crystal	symmetry	theory	reflectance (450 nm) [%]	reflectance (550 nm) [%]	reflectance (633 nm) [%]	reflectance (650 nm) [%]
tetragonal DyNiSb2	P4/nmm, tetragonal	DFT (r2SCAN)	53	41	49	51